Simulation summary

4H-SiC (space group P6_3mc, #186), complex of boron on the silicon site and boron on the carbon site, 4H polytype, charge -1, spin 1/2, on the hexagonal site of Si and the quasi-cubic site of C, about Cs symmetry, nucleus: Si with 4 C at 1.88 to 1.90 Å, 4.65 Å from the atom with the most spin, mean of 2 alike by PBEsol on HSE06 geometries -> spin density integrated over the atom's Voronoi cell 0.021 electrons
diamond cubic Si, interstitial scandium atom, charge +2, spin 1/2, about C3v symmetry, nucleus: Si with 4 Si at 2.33 to 2.48 Å and 1 Sc at 2.49 Å, 2.49 Å from the atom with the most spin by DD-PBE0 on HSE06 geometries -> spin density integrated over the atom's Voronoi cell 0.026 electrons
monoclinic HfO2 (space group P21/c), Ti on Hf's site next to a vacancy of O, charge -2, spin 1, on the O site with 4 Hf at a mean 2.20 Å, about C1 symmetry, nucleus: Hf with 7 O at 2.08 to 2.27 Å, 3.39 Å from the atom with the most spin by DD-PBE0 on HSE06 geometries -> spin density integrated over the atom's Voronoi cell 0.006 electrons